According to r2SCAN+rVV10, Ba2BiN (space group Cmcm) has a heat of formation of -0.7 eV/atom.

According to r2SCAN+rVV10, hexagonal lithium peroxide (space group P6$_3$/mmc) has a heat of formation of -1.6 eV/atom. As measured, it has a formation enthalpy of -151.9 kcal/mol (298 K).

At the DFT-r2SCAN level, Pt$_2$Au (space group P6$_3$mc) shows a heat of formation of 0.1 eV/atom.

According to DFT-r2SCAN, OsSeS (space group Pmn2$_1$) has a heat of formation of -0.3 eV/atom.

At the DFT-r2SCAN level, Sm$_3$WO$_6$(BO$_3$) (space group P6$_3$) shows a heat of formation of -3.3 eV/atom.

At the DFT-r2SCAN level, NaCu4As2 (space group R-3m) shows a heat of formation of -0.2 eV/atom.

According to DFT-r2SCAN, W$_2$C (ditungsten carbide) (space group P-31m) has a heat of formation of 0.0 eV/atom. Experiment gives W2C (phase not stated) a formation enthalpy of -6.3 kcal/mol (298 K, combustion calorimetry).

According to DFT-r2SCAN, NaPd$_3$H (space group Pm-3m) has a heat of formation of -0.1 eV/atom.

According to r2SCAN+rVV10, CaYC (space group R3m) has a heat of formation of -0.2 eV/atom.

At the DFT-PBEsol level, KPd$_2$Si$_2$ (space group I4/mmm) shows a heat of formation of -0.4 eV/atom.

At the DFT-r2SCAN level, Pb$_3$GeO$_5$ (space group P2$_1$) shows a heat of formation of -1.5 eV/atom.

According to r2SCAN+D4, GeTe$_3$I$_2$ (space group P-3m1) has a heat of formation of -0.1 eV/atom.

According to DFT-r2SCAN, CaAl$_2$S$_4$ (calcium thioaluminate) (space group I-4) has a heat of formation of -1.6 eV/atom.

At the DFT-HSE06 level, ZnWN2 (space group P63mc) shows a heat of formation of -0.3 eV/atom.

According to r2SCAN+rVV10, Li$_3$ScGeO$_5$ (space group P1) has a heat of formation of -2.5 eV/atom.

According to DFT-r2SCAN, CaMgCd (space group P-6m2) has a heat of formation of -0.2 eV/atom.